Computed values

formula	symmetry	system	functional	remark	a_iso(⁹¹Zr) [MHz]
monoclinic zirconia	P2₁/c	Vac(O), charge +1, spin 1/2, on the O site with 3 Zr at a mean 2.09 Å, about C1 symmetry, nucleus: Zr with 6 O at 2.04 to 2.26 Å, 3.47 Å from the atom with the most spin	DD-PBE0 on HSE06 geometries	hardly checked against measurements for such a metal; much of the isotropic part may be the PAW potential's error; the isotropic part is numerically unsure by about 3 MHz; the orbital term is left out, and may be large; the isotropic part lacks core polarization	-26.2